Calculated properties

Crystal & Space group & Functional & E$_{form}$ [eV/atom] \\
\hline
Th$_2$SbN$_2$ & I4/mmm & r²SCAN & -1.75 \\
Ta3Fe3C & Fd-3m & r²SCAN & -0.32 \\